First-principles data

transition-state theory on r²SCAN+rVV10 predicts that the reaction MoO2Cl2 → MoO2Cl* + Cl* at a full inhibitor layer of 3-hexyne (bound by hexyne → C6H9* + ½ H2; 3.2 per nm²), less one molecule per cell, on bare Ru(0001) (1.57 nm² cell, gas at 10 Pa) (remark: not checked against measurements; from a constrained structure, not a true saddle; the top may be a constrained point on the way into the layer; with estimated vibrations) has a log10 of the net rate per site in s⁻¹, ignoring competing reactions (250 °C) of 4.2, a log10 of the net rate per site in s⁻¹, ignoring competing reactions (400 °C) of 3.7 and a log10 of the net rate per site in s⁻¹, ignoring competing reactions (550 °C) of 2.8. transition-state theory on rev-vdW-DF2//r²SCAN+rVV10 predicts that the reaction [C6H6N]* + MoOF4 → F* + [C6H6N]MoOF3 at a full inhibitor layer of aniline (bound by aniline + OH* → C6H6N* + H2O; 4.5 per nm²), less one molecule per cell, on amorphous Al$_{2}$O$_{3}$ surface with an OH density of 7.2 nm⁻² (cell footprint 1.11 nm², gas pressure set to 10 Pa) (remark: not checked against measurements; from a constrained structure, not a true saddle; in the adsorbed product the ligand only bridges to the surface; its electronic state is in doubt; one patch of a glass that a learned potential made; the slab has a lower form; with estimated vibrations) has a log10 of the net rate per site in s⁻¹, ignoring competing reactions (250 °C) of -1.6, a log10 of the net rate per site in s⁻¹, ignoring competing reactions (400 °C) of -1.5 and a log10 of the net rate per site in s⁻¹, ignoring competing reactions (550 °C) of -1.3.